Computed values

| Formula | Case | Method | Remark | Result |
|---|---|---|---|---|
| the gas-phase reaction SeMeF → SeMe + F | - | a collision-limit estimate on r²SCAN-D4//PBE0-D3(BJ) | not checked against measurements | log10 of an upper bound on the high-pressure rate constant in s⁻¹ (200 °C) -20.7; log10 of an upper bound on the high-pressure rate constant in s⁻¹ (300 °C) -14.3; log10 of an upper bound on the high-pressure rate constant in s⁻¹ (400 °C) -9.8 |
| gas-phase reaction WF5(OEt) → WF5 + OEt | - | a collision-limit estimate on r²SCAN-D4//PBE0-D3(BJ) | not checked against measurements | log10 of an upper bound on the high-pressure rate constant in s⁻¹ (200 °C) -23.2; log10 of an upper bound on the high-pressure rate constant in s⁻¹ (300 °C) -15.6; log10 of an upper bound on the high-pressure rate constant in s⁻¹ (400 °C) -10.3 |
| the gas-phase reaction [BH2(NH2)]2 → 2 BH2(NH2) | - | a collision-limit estimate on ωB97M-V//PBE0-D3(BJ) | not checked against measurements; at the collision or kT/h limit | log10 of an upper bound on the high-pressure rate constant in s⁻¹ (300 °C) 13.1; log10 of an upper bound on the high-pressure rate constant in s⁻¹ (400 °C) 13.1 |
| gas-phase reaction Ni(C2Me2)(CO)3 → Ni(C2Me2)(CO)2 + CO | C2Me2: 2-butyne | a collision-limit estimate on ωB97M(2)//PBE0-D3(BJ) | not checked against measurements | log10 of an upper bound on the high-pressure rate constant in s⁻¹ (200 °C) 7.6; log10 of an upper bound on the high-pressure rate constant in s⁻¹ (300 °C) 9.1; log10 of an upper bound on the high-pressure rate constant in s⁻¹ (400 °C) 10.2 |
| gas-phase reaction HfCl2(OiPr)2 → HfCl(OiPr)2 + Cl | - | a collision-limit estimate on ωB97M-V//PBE0-D3(BJ) | not checked against measurements | log10 of an upper bound on the high-pressure rate constant in s⁻¹ (200 °C) -40.4; log10 of an upper bound on the high-pressure rate constant in s⁻¹ (300 °C) -30.4; log10 of an upper bound on the high-pressure rate constant in s⁻¹ (400 °C) -23.4 |
| gas-phase reaction [GaH2(OH)]2 → 2 GaH2(OH) | - | a collision-limit estimate on ωB97M(2)//PBE0-D3(BJ) | not checked against measurements | log10 of an upper bound on the high-pressure rate constant in s⁻¹ (200 °C) -0.7; log10 of an upper bound on the high-pressure rate constant in s⁻¹ (300 °C) 2.7; log10 of an upper bound on the high-pressure rate constant in s⁻¹ (400 °C) 5.0 |
| gas-phase reaction Mo(EtCp)(CO)2(NO) → Mo(CO)2(NO) + EtCp | - | a collision-limit estimate on PBE0-D3(BJ) | not checked against measurements | log10 of an upper bound on the high-pressure rate constant in s⁻¹ (200 °C) -31.7; log10 of an upper bound on the high-pressure rate constant in s⁻¹ (300 °C) -22.4; log10 of an upper bound on the high-pressure rate constant in s⁻¹ (400 °C) -15.9 |
| gas-phase reaction Ag(OEt) → Ag + OEt | - | a collision-limit estimate on r²SCAN-D4//PBE0-D3(BJ) | not checked against measurements | log10 of an upper bound on the high-pressure rate constant in s⁻¹ (200 °C) -2.4; log10 of an upper bound on the high-pressure rate constant in s⁻¹ (300 °C) 0.9; log10 of an upper bound on the high-pressure rate constant in s⁻¹ (400 °C) 3.2 |
| gas-phase reaction Mg(hmds)2 → Mg(hmds) + hmds | hmds: bis(trimethylsilyl)amido | a collision-limit estimate on ωB97M(2)//PBE0-D3(BJ) | not checked against measurements | log10 of an upper bound on the high-pressure rate constant in s⁻¹ (200 °C) -25.3; log10 of an upper bound on the high-pressure rate constant in s⁻¹ (300 °C) -17.4; log10 of an upper bound on the high-pressure rate constant in s⁻¹ (400 °C) -11.8 |
| gas-phase reaction ZrCl3(iPr-amd) → ZrCl3 + iPr-amd | iPr-amd: N,N'-diisopropylacetamidinato | a collision-limit estimate on ωB97M(2)//PBE0-D3(BJ) | not checked against measurements | log10 of an upper bound on the high-pressure rate constant in s⁻¹ (200 °C) -31.9; log10 of an upper bound on the high-pressure rate constant in s⁻¹ (300 °C) -22.8; log10 of an upper bound on the high-pressure rate constant in s⁻¹ (400 °C) -16.5 |
| gas-phase reaction [Pb(NEtMe)2]2 → 2 Pb(NEtMe)2 | - | a collision-limit estimate on ωB97M-V//PBE0-D3(BJ) | not checked against measurements | log10 of an upper bound on the high-pressure rate constant in s⁻¹ (200 °C) 4.4; log10 of an upper bound on the high-pressure rate constant in s⁻¹ (300 °C) 7.1; log10 of an upper bound on the high-pressure rate constant in s⁻¹ (400 °C) 9.0 |
| gas-phase reaction Ti(OMe)3(OEt) → Ti(OMe)2(OEt) + OMe | - | a collision-limit estimate on ωB97M-V//PBE0-D3(BJ) | not checked against measurements; unsure, as CCSD(T) disagrees | log10 of an upper bound on the high-pressure rate constant in s⁻¹ (200 °C) -21.2; log10 of an upper bound on the high-pressure rate constant in s⁻¹ (300 °C) -13.9; log10 of an upper bound on the high-pressure rate constant in s⁻¹ (400 °C) -8.9 |
| gas-phase reaction AuCl(vtms) → AuCl + SiMe3(vinyl) | vtms: vinyltrimethylsilane | a collision-limit estimate on r²SCAN-D4//PBE0-D3(BJ) | not checked against measurements | log10 of an upper bound on the high-pressure rate constant in s⁻¹ (200 °C) -7.4; log10 of an upper bound on the high-pressure rate constant in s⁻¹ (300 °C) -2.9; log10 of an upper bound on the high-pressure rate constant in s⁻¹ (400 °C) 0.3 |
| gas-phase reaction AsCl2I → AsCl2 + I | - | a collision-limit estimate on ωB97M-V//PBE0-D3(BJ) | not checked against measurements | log10 of an upper bound on the high-pressure rate constant in s⁻¹ (200 °C) -2.7; log10 of an upper bound on the high-pressure rate constant in s⁻¹ (300 °C) 0.6; log10 of an upper bound on the high-pressure rate constant in s⁻¹ (400 °C) 2.9 |
| gas-phase reaction FeCpCl(CO)2 → FeCpCl(CO) + CO | - | a collision-limit estimate on ωB97M-V//PBE0-D3(BJ) | not checked against measurements; unsure, as CCSD(T) disagrees; a ground state's spin is unsure | log10 of an upper bound on the high-pressure rate constant in s⁻¹ (200 °C) 10.4; log10 of an upper bound on the high-pressure rate constant in s⁻¹ (300 °C) 11.9; log10 of an upper bound on the high-pressure rate constant in s⁻¹ (400 °C) 12.9 |
| gas-phase reaction Hf(NMe2)3(OSiH3) → Hf(NMe2)3 + OSiH3 | - | a collision-limit estimate on CCSD(T)//PBE0-D3(BJ) | not checked against measurements | log10 of an upper bound on the high-pressure rate constant in s⁻¹ (200 °C) -47.5; log10 of an upper bound on the high-pressure rate constant in s⁻¹ (300 °C) -35.9; log10 of an upper bound on the high-pressure rate constant in s⁻¹ (400 °C) -27.7 |